| Compound | Symmetry | Case | Theory | Remark | Result | measured |
|---|---|---|---|---|---|---|
| LaPtSbO6 | P312 | - | TASK | doubtful | m_e* 1.74 m_0 | - |
| MoVN | P3m1 | on the lattice of TiVN | DFT-r2SCAN | - | N(E) within ~0.2 eV of E_F 0.741 states/eV per atom; average Fermi velocity 4.836 10⁵ m/s; isotropically averaged Drude plasma energy 6.760 eV; ħω_p,ab 6.566 eV; c-axis Drude plasma frequency 7.131 eV; direction-averaged ρλ 5.757 10⁻¹⁶ Ω m² | - |
| LiGaSe2 | P-4m2 | - | PBEsol+SOC | - | hole eff. mass (directional harmonic avg.) 0.393 m_0 | - |
| Be2Cd2Se3S | Cm | on the lattice of Be2Zn2Se3S | DFT-PBEsol | - | softest optical mode frequency at q = 0 (negative if unstable) 22.70 cm⁻¹; average electronic part of the relative permittivity 6.925; zero-frequency electronic refractive index (directional average) 2.631 | - |
| HfRh4Zn2Ga | P4/mmm | - | PET-MAD-S 1.6 (machine-learned potential) | - | E_form -0.79 eV/atom | - |
| In3Al2As5 | Imm2 | on the lattice of In3Al2P5 | DFT-PBEsol | - | computed lowest direct band-gap energy E_dir 1.027 eV | - |
| AgAu3In8 | Pm-3m | - | OFR2 | doubtful: it includes the strain energy of another functional's geometry | mixing enthalpy with respect to Fm-3m AuIn2 and Fm-3m AgIn2 0.657 meV per atom | - |
| YScAu2Ge2 | P3m1 | - | rSCAN | doubtful: it includes the strain energy of another functional's geometry | E_form -0.85 eV/atom | - |
| NiCuIn4 | P4/mmm | at 6 GPa | DFT-HSE06 | - | computed bandgap 0.00 eV | - |
| TiW2Sb | P42/mmc | - | DFT-PBEsol | - | computed bandgap 0.00 eV | - |
| AcF2I | P-3m1 | -0.8% uniaxial strain along [1-100] | r2SCAN+D3(BJ) | - | strain-induced change in total energy 0.428 meV per atom; tension-positive uniaxial stress -0.714 GPa | - |
| CaLi2In | Fm-3m | - | r2SCAN-L | - | volume 21.7 Å³/atom | - |
| wurtzite ZnO | P63mc | +1.5% shear strain between [0001] and [11-20] | DD-PBE0 | - | computed lowest direct band-gap energy E_dir 2.408 eV | unstrained ZnO (P63mc): band gap = 3.2 eV (bulk) |
| ZrSSe | P21/m | - | HSE06+D3 | without LO-TO splitting | highest Γ-point phonon frequency 321 cm⁻¹ | - |
| CoRh2Ni | I-4m2 | on the lattice of CoRh2Pt | SCAN | - | net spin moment 1.22 μ_B/atom | - |
| RbYIn2F6 | R3 | at 6 GPa | PET-OMat-S (machine-learned potential) | - | volume 17.9 Å³/atom | - |
| Ca4MgAg | P4/mmm | - | DFT-HSE06 | doubtful: it includes the strain energy of another functional's geometry | E_form -0.10 eV/atom | - |
| Zn2TeSe | Cm | - | DFT-PBEsol | - | volume 29.8 Å³/atom | - |
| MoAgCu2 | Pmm2 | - | PET-OMAD-S (machine-learned potential) | without LO-TO splitting | highest Γ-point phonon frequency 235 cm⁻¹ | - |
| TiCu2 | P6/mmm | - | DFT-PBEsol | - | volume 12.8 Å³/atom | - |
| Ta4NiCo | I422 | +1.5% uniaxial strain along [001] | DFT-HSE06 | - | computed bandgap 0.00 eV | - |
| BaBe2PAs | I4mm | - | MN12-SX | - | computed bandgap 0.46 eV | - |
| Li2Zn2AsP | Cm | +2.4% uniaxial strain along [100], other dimensions held | DFT-r2SCAN | - | strain-induced change in total energy 3.219 meV per atom; tension-positive uniaxial stress 2.655 GPa | - |
| BaMgAsF | P4/nmm | - | DFT-r2SCAN | - | static ε_r 13.5 | - |